Calculated properties

SevenNet-0 (machine-learned potential) predicts that HfTa2Nb3N6 [Cm] has an E_form of -1.16 eV/atom.
PBE+D3(BJ) predicts that a sheet of monoclinic Li3AuH4O4 [Cm, monoclinic] (1L) has an E_form of -1.18 eV/atom.